Calculations on free carriers (electrons) in Bi$_{2}$TeS$_{2}$ (space group R3m) with HSE06 + spin-orbit coupling yield a S (300 K, doping 1e+18 cm⁻³) of -283 μV/K, a S (300 K, doping 1e+19 cm⁻³) of -117 μV/K and a S (300 K, doping 1e+20 cm⁻³) of -48 μV/K.
Calculations on holes in Sm$_{3}$AuO$_{6}$ (space group P$\bar{1}$) with r2SCAN + spin-orbit coupling yield a S (300 K, doping 1e+18 cm⁻³) of 633 μV/K, a S (300 K, doping 1e+19 cm⁻³) of 436 μV/K, a S (300 K, doping 1e+20 cm⁻³) of 250 μV/K and a S (300 K, doping 1e+21 cm⁻³) of 100 μV/K.
With r2SCAN + spin-orbit coupling, we obtain for holes in gallium iodate (space group P6$_{3}$) (remark: The holes are so heavy that they may hop rather than move in bands, which the calculation assumes) a S (300 K, doping 1e+18 cm⁻³) of 786 μV/K, a S (300 K, doping 1e+19 cm⁻³) of 588 μV/K, a S (300 K, doping 1e+20 cm⁻³) of 389 μV/K and a S (300 K, doping 1e+21 cm⁻³) of 192 μV/K.
With HSE06 + spin-orbit coupling, we obtain for holes in Ag$_{2}$ZnSnTe$_{2}$S$_{2}$ (space group Fmm2) a S (300 K, doping 1e+18 cm⁻³) of 529 μV/K, a S (300 K, doping 1e+19 cm⁻³) of 352 μV/K, a S (300 K, doping 1e+20 cm⁻³) of 188 μV/K and a S (300 K, doping 1e+21 cm⁻³) of 52 μV/K.
With HSE06 + spin-orbit coupling, we obtain for electrons in BaAs2O6 (space group C2/c) a S (300 K, doping 1e+18 cm⁻³) of -404 μV/K, a S (300 K, doping 1e+19 cm⁻³) of -213 μV/K and a S (300 K, doping 1e+20 cm⁻³) of -69 μV/K.
Calculations on free carriers (electrons) in sodium thioantimonate (space group I$\bar{4}$3m) with r2SCAN + spin-orbit coupling yield a S (300 K, doping 1e+18 cm⁻³) of -503 μV/K, a S (300 K, doping 1e+19 cm⁻³) of -309 μV/K, a S (300 K, doping 1e+20 cm⁻³) of -146 μV/K and a S (300 K, doping 1e+21 cm⁻³) of -77 μV/K.
Calculations on electrons in Mg2Si2AsP3 (space group C2) with HSE06 + spin-orbit coupling yield a S (300 K, doping 1e+18 cm⁻³) of -356 μV/K, a S (300 K, doping 1e+19 cm⁻³) of -171 μV/K and a S (300 K, doping 1e+20 cm⁻³) of -51 μV/K.
Calculations on free carriers (electrons) in ordered Ba$_{0.5}$Ca$_{1.5}$Si$_{5}$O$_{3}$N$_{6}$ (space group P1) with HSE06 + spin-orbit coupling yield a S (300 K, doping 1e+18 cm⁻³) of -476 μV/K, a S (300 K, doping 1e+19 cm⁻³) of -282 μV/K, a S (300 K, doping 1e+20 cm⁻³) of -112 μV/K and a S (300 K, doping 1e+21 cm⁻³) of -16 μV/K.
Calculations on free carriers (electrons) in Ti(TeO$_{3}$)$_{2}$ (space group P2$_{1}$/c) with r2SCAN + spin-orbit coupling yield a S (300 K, doping 1e+18 cm⁻³) of -530 μV/K, a S (300 K, doping 1e+19 cm⁻³) of -338 μV/K, a S (300 K, doping 1e+20 cm⁻³) of -186 μV/K and a S (300 K, doping 1e+21 cm⁻³) of -102 μV/K.
With HSE06 + spin-orbit coupling, we obtain for holes in SrC2O2N2 (space group R3c) a S (300 K, doping 1e+18 cm⁻³) of 781 μV/K, a S (300 K, doping 1e+19 cm⁻³) of 583 μV/K, a S (300 K, doping 1e+20 cm⁻³) of 384 μV/K and a S (300 K, doping 1e+21 cm⁻³) of 176 μV/K.
Calculations on holes in Ba4InNbO8 (space group Cmmm) with HSE06 + spin-orbit coupling yield a S (300 K, doping 1e+18 cm⁻³) of 595 μV/K, a S (300 K, doping 1e+19 cm⁻³) of 399 μV/K, a S (300 K, doping 1e+20 cm⁻³) of 222 μV/K and a S (300 K, doping 1e+21 cm⁻³) of 126 μV/K.
Calculations on free carriers (electrons) in Sr$_{2}$WO$_{5}$ (space group C2/c) with r2SCAN + spin-orbit coupling yield a S (300 K, doping 1e+18 cm⁻³) of -512 μV/K, a S (300 K, doping 1e+19 cm⁻³) of -317 μV/K, a S (300 K, doping 1e+20 cm⁻³) of -143 μV/K and a S (300 K, doping 1e+21 cm⁻³) of -72 μV/K.
With r2SCAN + spin-orbit coupling, we obtain for holes in BaGaTaO$_{5}$ (space group C2/c) a S (300 K, doping 1e+18 cm⁻³) of 708 μV/K, a S (300 K, doping 1e+19 cm⁻³) of 510 μV/K, a S (300 K, doping 1e+20 cm⁻³) of 313 μV/K and a S (300 K, doping 1e+21 cm⁻³) of 125 μV/K.
With HSE06 + spin-orbit coupling, we obtain for free carriers (electrons) in Ag$_{2}$BeSnS$_{4}$ (space group I$\bar{4}$2m) a S (300 K, doping 1e+18 cm⁻³) of -312 μV/K, a S (300 K, doping 1e+19 cm⁻³) of -135 μV/K and a S (300 K, doping 1e+20 cm⁻³) of -40 μV/K.
Calculations on free carriers (electrons) in SrZn(OH)$_{4}$·H$_{2}$O (space group P$\bar{1}$) with HSE06 + spin-orbit coupling yield a S (300 K, doping 1e+18 cm⁻³) of -395 μV/K, a S (300 K, doping 1e+19 cm⁻³) of -205 μV/K and a S (300 K, doping 1e+20 cm⁻³) of -65 μV/K.
Calculations on electrons in AgBi2RhO6 (space group R3) with HSE06 + spin-orbit coupling yield a S (300 K, doping 1e+18 cm⁻³) of -569 μV/K, a S (300 K, doping 1e+19 cm⁻³) of -372 μV/K, a S (300 K, doping 1e+20 cm⁻³) of -186 μV/K and a S (300 K, doping 1e+21 cm⁻³) of -59 μV/K.
Calculations on holes in KC3O4N3 (space group C2/m) with HSE06 + spin-orbit coupling yield a S (300 K, doping 1e+18 cm⁻³) of 514 μV/K, a S (300 K, doping 1e+19 cm⁻³) of 318 μV/K, a S (300 K, doping 1e+20 cm⁻³) of 140 μV/K and a S (300 K, doping 1e+21 cm⁻³) of 37 μV/K.
With HSE06 + spin-orbit coupling, we obtain for holes in ordered In$_{0.5}$Ga$_{2.5}$As$_{2}$ (space group R3m) a S (300 K, doping 1e+18 cm⁻³) of 0 μV/K, a S (300 K, doping 1e+19 cm⁻³) of 0 μV/K, a S (300 K, doping 1e+20 cm⁻³) of 0 μV/K and a S (300 K, doping 1e+21 cm⁻³) of 2 μV/K.
Calculations on holes in neodymium oxysulfide (space group P$\bar{3}$m1) with HSE06 yield a S (300 K, doping 1e+18 cm⁻³) of 614 μV/K, a S (300 K, doping 1e+19 cm⁻³) of 416 μV/K, a S (300 K, doping 1e+20 cm⁻³) of 224 μV/K and a S (300 K, doping 1e+21 cm⁻³) of 68 μV/K.
With HSE06, we obtain for holes in double perovskite barium holmium niobate a S (300 K, doping 1e+18 cm⁻³) of 744 μV/K, a S (300 K, doping 1e+19 cm⁻³) of 546 μV/K, a S (300 K, doping 1e+20 cm⁻³) of 349 μV/K and a S (300 K, doping 1e+21 cm⁻³) of 162 μV/K.
With r2SCAN + spin-orbit coupling, we obtain for free carriers (electrons) in monopotassium phosphoramidate (space group P2$_{1}$/c) a S (300 K, doping 1e+18 cm⁻³) of -419 μV/K, a S (300 K, doping 1e+19 cm⁻³) of -227 μV/K and a S (300 K, doping 1e+20 cm⁻³) of -76 μV/K.
Calculations on free carriers (electrons) in BiCuMo$_{2}$O$_{8}$ (space group P1) with r2SCAN + spin-orbit coupling (remark: The undoped crystal's own electrons and holes change the coefficient by 10 μV/K or more up to 10¹⁸ per cm³ at 600 K and up to 10¹⁹ at 900 K, and the second set's often at heavier doping and lower temperature too. Those values hang on the gap, and on giving electrons and holes the same relaxation time. r2SCAN usually makes a gap too narrow. HSE06 gives these bands a gap of 1.65 eV) yield a S (300 K, doping 1e+18 cm⁻³) of -647 μV/K, a S (300 K, doping 1e+19 cm⁻³) of -450 μV/K, a S (300 K, doping 1e+20 cm⁻³) of -264 μV/K and a S (300 K, doping 1e+21 cm⁻³) of -118 μV/K.
Calculations on holes in Pb$_{8}$Zn(BO$_{3}$)$_{6}$ (space group R$\bar{3}$) with r2SCAN + spin-orbit coupling yield a S (300 K, doping 1e+18 cm⁻³) of 665 μV/K, a S (300 K, doping 1e+19 cm⁻³) of 467 μV/K, a S (300 K, doping 1e+20 cm⁻³) of 272 μV/K and a S (300 K, doping 1e+21 cm⁻³) of 98 μV/K.
With HSE06 + spin-orbit coupling, we obtain for holes in SrSn3Te4 (space group P4/mmm) a S (300 K, doping 1e+18 cm⁻³) of 250 μV/K, a S (300 K, doping 1e+19 cm⁻³) of 171 μV/K, a S (300 K, doping 1e+20 cm⁻³) of 73 μV/K and a S (300 K, doping 1e+21 cm⁻³) of 33 μV/K.